Calculated properties

C-type Y2O3, Ca–F defect pair (CaY–FO), charge -1, spin 1/2, on the Y site with 6 O at a mean 2.28 Å, about C1 symmetry, nucleus: Ca with 5 O at 2.27 to 2.38 Å and 1 F at 2.30 Å, part of the defect, 4.24 Å from the atom with the most spin by PBEsol on HSE06 geometries => quadrupole coupling eQVzz/h of ⁴³Ca -3.86 MHz, net spin on the atom (in its Voronoi cell) 0.002 electrons
fluorinated monoclinic HfO2(-111), with 18.3 F per nm², Cl atom (bonded to Zr; one of 3 alike) of intact adsorbed ZrCl4, coverage 0.76 per nm² by r2SCAN+rVV10 (remark: the surface is metastable, as it has a lower form; partly dissociated, with a bond stretched by over 18%) => bond length Cl-Zr 2.32 Å, height above the adsorbate-free surface's top heavy atom 3.1 Å